formula & symmetry & system & method & remark & calculated band-gap energy [eV] \\
\hline
Ba2HfO4 (001) surface & I4/mmm & 13.3 Å thick film & DFT-PBEsol & doubtful: the cell, or its vacuum, may be too small for this result & 3.0 \\
TiTaMo4 & Cmmm & - & DFT-HSE06 & - & 0.0 \\
AsRhZr (110) surface & F-43m & 10.7 Å thick film & DFT-r2SCAN & doubtful: the gap is so narrow that the bands may be crossed or inverted & 0.1 \\
Ir2MgSn2 & P-3m1 & - & DFT-HSE06 & - & 0.0 \\
Li2NaSb (110) surface & Fm-3m & 21.5 Å thick film & r2SCAN+rVV10 & - & 1.3 \\
CCr3N & Cmcm & - & PBEsol+DMFT & - & 0.0 \\
NbTa7 (100) surface & I4/mmm & 11.6 Å thick film & DFT-HSE06 & - & 0.0 \\
Ga2IrV4Zr & I4/mmm & - & HSEsol & - & 0.0 \\